First-principles data

Ca2MgSe3 (space group P-3m1) / LDA / V/N: 22.7 Å^3/atom